{"formula": "freestanding (001)-oriented Hf0.5Zr0.5O2 thin film 2 cation layers thick, cut from the ferroelectric orthorhombic Pca2_1 phase", "case": "polar c axis, layer-by-layer Hf/Zr ordering, coverage of 2 H2O on each face with 1 H⁺ relocated from the positive to the negative face, both per 26 Å²", "xc": "LDA on r2SCAN+rVV10 geometries", "remark": "not checked against measurements; rough, as the bare film leaves this phase", "energy change per cell on H2O uptake, relative to the bare film (negative if favourable) [eV]": -7.183}
{"formula": "a free-standing (011) film of 8 cation layers cut from polar orthorhombic (Pca21) ZrO2", "case": "polar axis c, 1×2 cell, with 1 × (OH⁻ added on the positive face and H⁺ added on the negative face) per 76 Å² cell", "xc": "LDA on r2SCAN+rVV10 geometries", "remark": "not checked against measurements; includes the effect of the field from its faces' net charge; rough, as the bare film leaves this phase", "reaction energy relative to the bare film per pair of charges added to the surfaces, with uptake of H2O (negative if favorable) [eV]": 0.309}
{"formula": "a free-standing (011) film of 8 cation layers cut from polar orthorhombic (Pca21) HfO2", "case": "polar axis c, with 3 HF taken up on each face per 37 Å² cell", "xc": "r2SCAN+rVV10", "remark": "not checked against measurements; includes the effect of the field from its faces' net charge; rough, as the bare film leaves this phase", "reaction energy per HF taken up by the bare film (negative if exothermic) [eV]": -1.891}